Simulation summary

When La$_3$NaTl$_4$ (space group Im-3m, cubic) is calculated with DFT-r2SCAN, the formation energy is -0.45 eV/atom.

We ran DFT-r2SCAN on KInB2N2 (space group P31m) and found that its crystallographic density D$_x$ is 2.68 g cm⁻³, its decomposition energy ΔE$_d$ (compound minus competing phases) is 76 meV/atom, its atomisation energy per atom is 5.12 eV/atom and its D(E$_F$) is 0.21 per eV per atom.

When the (001) facet of Si$_{16}$Ta$_7$W (space group F222, orthorhombic) is calculated with RPBE, the ΔE_H (RPBE) is -0.24 eV, the ΔE_N (RPBE) is -1.24 eV and the RPBE adsorption energy difference E$_{ads}$(H) − E$_{ads}$(N) is 1.00 eV.

We ran r2SCAN+U+rVV10 on O$_{12}$Sb$_2$W$_3$ (space group P6$_3$, hexagonal) and found that its atomic volume is 16.5 Å³ per atom.

In the lab, AlTaO4 (alumotantite, Pbcn) shows a density of 7.47 g/cm³. When aluminum tantalate (space group C2/m, monoclinic) is calculated with r2SCANh, the calculated direct gap E$_g$^dir is 5.90 eV, the crystallographic density D$_x$ is 6.45 g cm⁻³ and the decomposition energy ΔE$_d$ (compound minus competing phases) is 9 meV/atom.

We ran r2SCANh on Ag$_{15}$CuN$_{32}$NbP$_{15}$ (space group P1, triclinic) and found that its calculated bandgap energy is 2.71 eV.

We ran DFT-r2SCAN on GePt$_3$ (space group C2/m, monoclinic) and found that its rigidity modulus is 51 GPa and its E is 143 GPa.

When RuW (space group P-3m1, trigonal) is calculated with DFT-r2SCAN, the crystallographic density D$_x$ is 15.95 g cm⁻³, the decomposition energy ΔE$_d$ (compound minus competing phases) is 208 meV/atom, the atomisation energy per atom is 6.96 eV/atom and the D(E$_F$) is 0.73 per eV per atom.

When CaO$_3$Pd (space group Pnma, orthorhombic) is calculated with DFT-r2SCAN, the crystallographic density D$_x$ is 5.65 g cm⁻³, the decomposition energy ΔE$_d$ (compound minus competing phases) is 41 meV/atom and the atomisation energy per atom is 4.58 eV/atom.

We ran DFT-r2SCAN on the (110) facet of cubic strontium stannate and found that its surface energy σ is 1.40 J/m².

We ran r2SCAN+rVV10 on CHf$_2$I$_2$ (space group P2$_1$/m, monoclinic) and found that its atomic volume is 24.4 Å³ per atom.

When CsHf$_2$S$_{12}$Sc$_5$ (space group C2/m, monoclinic) is calculated with r2SCAN+rVV10, the formation energy is -2.08 eV/atom.